Calculated properties

According to HSE06 hybrid DFT, the (11-20) surface plane of MgYAu2Zn2 (P-3m1) (t_film = 4.4 Å) has a work function Φ of 4.05 eV.
At the DFT-LDA level, the (001) surface plane of AgAl (Fd-3m) (t_film = 6.0 Å) (remark: doubtful) shows a work function Φ of 4.56 eV.
According to r2SCAN meta-GGA, the (010) surface of Pd5CuGa6 (Cmmm) (6.5 Å film) has a work function Φ of 4.75 eV.
At the WC level, a neutral hafnium vacancy defect (8-fold site) in a sheet of Hf3Se2 (20 atoms/cell) (remark: doubtful) shows a work function Φ of 4.14 eV.
According to HSE06 hybrid DFT, the (10-10) surface plane of MgSc2B6 (P6/mmm) (t_film = 9.3 Å) has a work function Φ of 3.87 eV.
According to HSE06 hybrid DFT, antimony incorporated on the selenium sublattice (site 1 of 6) in a sheet of WMo4S4Se6 (1 in every 12 substituted) (remark: doubtful: the run may have ended in a false, metastable or unconverged electronic or spin state) has a work function Φ of 5.75 eV.
At the AM05 level, a (100)-oriented slab of Ti6RuFe (thickness ≈ 11 Å, indexed as {110} in the underlying tetragonal cell, Mn substituted for the outermost Fe) shows a work function Φ of 3.63 eV.
At the GGA-PBEsol level, the (001) surface plane of PdNi2Sn4 (C2/m) (t_film = 15.2 Å) shows a work function Φ of 4.37 eV.
At the rev-vdW-DF2 level, the (110) surface of CaZn (Pm-3m) (5.1 Å film) shows a work function Φ of 3.08 eV.
According to r2SCAN meta-GGA, the (001) surface plane of Fe8Al2Si (C2/m) (t_film = 5.3 Å) has a work function Φ of 3.82 eV.
At the r2SCAN meta-GGA level, the (10-10) surface plane of TiWP2 (P-3m1) (t_film = 11.0 Å) shows a work function Φ of 4.65 eV.
At the optB88-vdW level, the (11-20) surface plane of TaTi2C3 (P-3m1) (t_film = 9.2 Å) shows a work function Φ of 4.14 eV.